PdNi2Hf2(001) slab [#127], no spin by DFT-r2SCAN -> specific surface energy 2.23 J/m²
Ti5ZrC3 [#12], dilute solid solution of cadmium by DFT-r2SCAN -> E_sol(Cd) 2.77 eV, Cd dissolution enthalpy under solute-saturated conditions 3.15 eV, ΔV_rel(Cd) 4.0 Å³